DFT results

| Compound | Space group | System | Method | Energy relative to the unstrained cell [meV/atom] | Mean in-plane stress, positive in tension [GPa] |
|---|---|---|---|---|---|
| rhombohedral BiSbSe2Te | R3m | -0.75% biaxial strain in the (0001) plane | r2SCAN+D3(BJ) | 0.922 | -0.645 |